Calculated properties

K₂PtAt₆ in I4/mmm, #139 was studied in r2SCAN+rVV10, where its net magnetic moment equals 0.00 μB/atom.